rev-vdW-DF2 gives Cu1 Ta1 W6 (space group P4/mmm, #123) a density of states within about 0.2 eV of the Fermi level of 0.622 states/eV per atom. mBEEF predicts that Mo2ReS4Se2 (space group Cm) (remark: doubtful: the average over energy may be far from the value at the Fermi level itself, and can even change the other way) has a density of states within about 0.2 eV of the Fermi level of 0.555 states/eV per atom. HSE06 predicts that O6 Sc1 Y3 (space group R-3, #148) (+1.5% [0001] uniaxial strain) has a lattice constant a of 9.376 Å, a lattice constant c of 11.12 Å, a density of 4.797 g/cm³, a mean distance to the nearest neighbour of 2.157 Å, a shortest distance from O to its first shell of neighbours of 2.109 Å and a longest distance from O to its first shell of neighbours of 2.347 Å. RPA@r2SCAN predicts that In3Se (space group R-3m) has an energy relative to the Imm2 structure of -32.80 meV/atom. PBEsol gives Ni7 Pt1 (space group P-6m2, #187) ((0001) plane strained biaxially by +2.4%) a computed band gap of 0.00 eV. r2SCAN gives Rh4CoPtAl6 (space group P4/mmm) (remark: doubtful: it includes the strain energy of another functional's geometry) a formation energy of -1.03 eV/atom. PBEsol gives Cd1 Mn3 Se2 Te2 (space group R3m, #160) (under 0.5 GPa) (remark: not the ground state) a net magnetic moment of 1.83 μB/atom. GFN1-xTB (tight binding) predicts that C1 Ge10 Si1 Sn4 (space group P1, #1) ((001) plane strained biaxially by -1.5%) has an energy relative to the unstrained cell of 0.472 meV/atom and a mean in-plane stress, positive in tension of -0.421 GPa.